Computed values

formula; space group; case; observed; theory; conduction band minimum below the vacuum level [eV]
wurtzite ZnO; P63mc; (10-10) surface, 8.5 Å film; electron affinity = 4.6 eV (single crystal, (10-10) face, sputtered and annealed, extrapolated to time zero after annealing, ARUPS); PBE+D3(BJ); 4.78